Simulation summary

amorphous SiO2 surface with an OH density of 4.1 nm⁻², etch step (*O)Si(OH)3 + H2O(g) → *OH + Si(OH)4(g) (H2O breaking the last Si-O back bond; once the site has reacted with 1 H2O), Si site, starting Si-O bonds (Å): 1.61, 1.62, 1.63, 1.64, cell 1.45 nm²; transition-state theory on ωB97M-V//r²SCAN+rVV10 with a CCSD(T) cluster correction (remark: r2SCAN+rVV10 missed its lab check on barriers; a higher saddle may lie on the way; one patch of a glass that a learned potential made; one site of one small amorphous model; the surface is metastable, as it has a lower form); log10 of the rate per empty site in s⁻¹ for gas-phase reactant at 1 Torr crossing the barrier at 25 °C: -15.7; log10 of the rate per empty site in s⁻¹ for gas-phase reactant at 1 Torr crossing the barrier at 250 °C: -8.2; log10 of the rate per empty site in s⁻¹ for gas-phase reactant at 1 Torr crossing the barrier at 600 °C: -4.0; log10 of the kinetic constant in s⁻¹ for the adsorbed molecule passing over the barrier at 25 °C: -15.3; log10 of the kinetic constant in s⁻¹ for the adsorbed molecule passing over the barrier at 250 °C: -3.3; log10 of the kinetic constant in s⁻¹ for the adsorbed molecule passing over the barrier at 600 °C: 3.0
otherwise H-passivated Si(001)-2×1 surface with non-rebonded SB steps, reaction Si2H6(g) → Si2H5* + H* (dissociative adsorption) at two neighbouring atoms of a step's edge (bare Si and bare Si), 4.73 nm² slab cell; transition-state theory on r²SCAN+rVV10 (remark: this method missed its lab check on barriers; a spin crossing wasn't calculated; its electronic state is in doubt); base-10 logarithm of the per-site rate (s⁻¹, per free site) of barrier crossing from the gas at 1 Torr and 400 °C: 2.9; base-10 logarithm of the per-site rate (s⁻¹, per free site) of barrier crossing from the gas at 1 Torr and 600 °C: 2.8; base-10 logarithm of the per-site rate (s⁻¹, per free site) of barrier crossing from the gas at 1 Torr and 800 °C: 2.7; base-10 logarithm of the per-site rate (s⁻¹, per free site) of barrier crossing from the gas at 1 Torr and 1000 °C: 2.7; log10[k(400 °C)/s⁻¹], starting from the adsorbed state: 10.8; log10[k(600 °C)/s⁻¹], starting from the adsorbed state: 11.1